When PdAu$_4$Sn (space group P$\bar{1}$) is calculated with PBEsol, the theoretical band gap is 0.00 eV.
We ran HSE06 on Ti$_4$Ru$_2$NiAl$_9$ (space group P4mm) and found that its D(E) averaged from about 0.4 eV below to about 0.4 eV above E$_F$ is 0.486 states/eV per atom.
We ran PET-OMat-S+D3(BJ) (machine-learned potential) on ordered Mg$_{0.5}$Hg$_{0.5}$S (space group R$\bar{3}$m) (remark: without LO-TO splitting) and found that its ω$_{max}$(Γ) is 373 1/cm.
We ran PBEsol on an In-for-Cd substitution (In$_\text{Cd}$) (next to 4 S) in Pb$_3$Cd$_3$S$_4$Se$_2$ (space group Cm) (1 of 9 replaced) and found that its ΔE$_{sub}$ is 0.55 eV.
When a Ga-for-Cd substitution (Ga$_\text{Cd}$) (site 1 of 2) in ordered Mg$_{0.4}$Cd$_{0.4}$Zn$_{0.2}$S (space group Cm) (with 16.7% gallium) is calculated with LDA, the theoretical largest spacing between adjacent energy levels near the Fermi level is 1.528 eV and the theoretical energy of the lowest unoccupied state relative to the highest occupied state is 0.000 eV.
When a Fe-for-Ge substitution (Fe$_\text{Ge}$) in ScGeNbO$_6$ (space group P4$_2$nm) (with 25% iron) is calculated with PBEsol (remark: doubtful), the theoretical largest spacing between adjacent energy levels near the Fermi level is 0.712 eV.
When a neutral In antisite on the Au site (In$_\text{Au}$) (site 1 of 5) in Au$_{12}$CuIn$_3$ (space group P4/mmm) (32-atom cell, μ$_i$ = μ$_i$(pure element)) is calculated with r2SCAN (remark: doubtful), the energy of formation is -0.33 eV.
We ran r2SCAN on the (11-20) surface of Sc4RhInGa2 (space group R-3m) (9.5 Å film) and found that its mean nearest-neighbour (NN) spacing is 2.756 Å, its film thickness t from the outermost nuclear positions is 7.738 Å and its smallest interatomic separation is 2.595 Å.